First-principles data

| Formula | Symmetry | Case | Functional | Remark | Result |
|---|---|---|---|---|---|
| β-Si3N4 | - | S interstitial migration, path: the lowest for long-range travel along one line, charge 0 | r2SCAN meta-GGA | not checked against measurements | migration barrier 0.81 eV; migration volume (positive if pressure raises the barrier) -1.5 Å³; slope of the migration barrier with tensile biaxial strain in the (001) plane 25 meV/%; slope of the migration barrier with tensile strain under uniaxial stress along [100] (minimum over orientations) -99 meV/%; slope of the migration barrier with tensile strain under uniaxial stress along [100] (maximum over orientations) 84 meV/% |
| Mo2N | I41/amd, #141 | Cu interstitial migration | PBEsol on r²SCAN geometries | not checked against measurements; the host's order may not be its lowest; the perfect host can distort, which makes this less sure; a lower, rearranged form of the interstitial may be missing | migration barrier (in all three dimensions) 2.39 eV; solution energy at the highest saddle (against bulk Cu) 5.35 eV |
| diffusion of the Ni self-interstitial along the (110) twin boundary in MnP-type NiSi | - | - | RPBE | not checked against measurements; a path might leave an antisite behind | migration barrier (along [1-10]) 1.18 eV; migration barrier in the easiest direction minus the bulk's -0.76 eV; migration barrier in the easiest direction minus the bulk's, plus the segregation energy -0.85 eV |
| zinc-blende GaP | F-43m | Al migration by the vacancy mechanism, path: the lowest for long-range travel, on Ga's site, paired with a vacancy of Ga, charge -3 | DFT (PBEsol) | not checked against measurements | migration barrier 1.86 eV |
| Al3Sc | Pm-3m | Ga migration by the vacancy mechanism, on Al's site, paired with a vacancy of Al | RPBE on r²SCAN geometries | not checked against measurements; activation energies built on it missed their lab check | migration barrier (in all three dimensions) 0.98 eV; top of the highest hop in which the guest moves (above the lowest guest-vacancy pair) 0.74 eV |
| Cu | - | B interstitial migration, path: the lowest for long-range travel | r2SCAN meta-GGA | - | migration barrier 0.94 eV |
| Ta4N5 | I4/m, #87 | Si interstitial migration | optB86b-vdW on r²SCAN geometries | not checked against measurements | migration barrier (in all three dimensions) 4.61 eV; solution energy at the highest saddle (against bulk Si) 6.98 eV |
| alpha-Ti | P63/mmc, #194 | H interstitial migration, path: the lowest for long-range travel | r2SCAN meta-GGA | - | migration barrier 0.55 eV |
| TiN | Fm-3m, #225 | vacancy-assisted Si migration, on the Ti sublattice, in a pair with one Ti vacancy | HSE06 on r²SCAN geometries | not checked against measurements; a hybrid on so coarse a k-mesh is unreliable in a metal; activation energies built on it missed their lab check | migration barrier (in all three dimensions) 3.57 eV |
| W | Pm-3n, #223 | vacancy-assisted Cu migration, on the W sublattice, in a pair with one W vacancy | r2SCAN meta-GGA | not checked against measurements | migration barrier (in all three dimensions) 3.08 eV; top of the highest hop in which the guest moves (above the lowest guest-vacancy pair) 2.60 eV; solute-vacancy binding energy (positive if they attract) 0.17 eV |
| Si adatom on the Si/Ti-terminated (001) surface of C49 TiSi2 | - | unreconstructed surface | r2SCAN meta-GGA | this method missed its lab check on pure metals' adatoms; this ideal face wouldn't be stable in equilibrium | migration barrier (along [100]) 0.49 eV; migration barrier counted from the lowest metastable state on its path (along [100]) 0.04 eV; migration barrier (across [100]) 1.69 eV; migration barrier counted from the lowest metastable state on its path (across [100]) 1.24 eV |
| AlIr | Pm-3m, #221 | V_Ir-V_Al divacancy | r2SCAN meta-GGA | this method missed its lab check on diffusion in compounds; a lower path may exist | migration barrier 2.96 eV; migration barrier counted from the lowest metastable state on its path 2.64 eV |